DFT results

Task: estimate the HSE06@PBE result for In4GaAlN6 in #8 (-1% uniaxial strain along [001]).
Answer: calculated direct band gap 1.396 eV

Task: estimate the DFT-PBE result for Nb3Ga in #221.
Answer: DOS within ~0.2 eV of EF 1.192 states/eV per atom